DFT-r2SCAN run on NiAl5 intermetallic (space group P-3m1) finished: volume = 14.7 Å³ per atom
r²SCAN+SOC run on SrCa2Au3 intermetallic (space group P4/mmm), (110) surface, 5.1 Å slab (remark: doubtful) finished: density of states within about 0.2 eV of the Fermi level = 0.709 states/eV per atom
HSE12 run on FeGeO3 clinopyroxene (space group C2/c), (001) surface, 5.0 Å film finished: largest spin moment on one atom = 3.503 μB
r²SCAN+D3(BJ)-ATM run on vanadium tungsten nitride VW5N6 (space group P-6m2), point defect O_N (site 1 of 3), 1 out of 24 finished: density of states within about 0.4 eV of the Fermi level = 0.452 states/eV per atom
DFT-r2SCAN run on sodium calcium cobalt hydride NaCaCoH6 (space group F-43m), neutral point defect V_Ca, simulation box of 36 atoms finished: mean outward shift of the defect site's first shell of neighbours = 0.075 Å, largest shift of a host atom = 0.098 Å
r²SCAN+rVV10 run on Ba4SrAu5 intermetallic (space group P4/mmm), (110) surface, 11.0 Å slab (remark: doubtful: it includes the strain energy of another functional's geometry) finished: surface energy = 0.66 J/m²
DFT-PBEsol run on cubic gallium(III) antimonide finished: lattice constant a = 6.113 Å; vs observed: a = 6.095 Å (diamond-like)
DFT-HSE06 run on cadmium mercury zinc telluride Cd2HgZnTe4 (space group Amm2), point defect Sb_Te (next to 2 Cd and 2 Hg), 1 out of 16 finished: calculated widest gap near the Fermi level = 0.782 eV, calculated gap between filled and empty levels = 0.000 eV
DFT-PBEsol run on scandium copper silicide Sc3Cu4Si4 (space group C2/m), point defect Al_Si (3-fold site), 1 out of 12 finished: substitution energy = 1.19 eV
PET-OMAD-S+D3(BJ) (machine-learned potential) run on ScAsS4 (space group P-1) finished: volume = 20.5 Å³ per atom
SevenNet-l3i5 (machine-learned potential) run on ScCoFeGe2 (space group I-4m2) finished: bulk modulus = 127 GPa
rMGGAC run on SrPS3 (space group P21/c), Sn substituting for P, 25% Sn finished: net spin moment of the cell = 1 μB, largest spin moment on one atom = 0.115 μB